hybrid DFT (HSE06) predicts that a boron antisite on the phosphorus site (B_P) in wurtzite BP (space group P6_3mc, #186) (remark: further charges may be stable) has a transition level above valence band (-1/-2) of 0.88 eV and a transition level below conduction band (-1/-2) of 0.83 eV.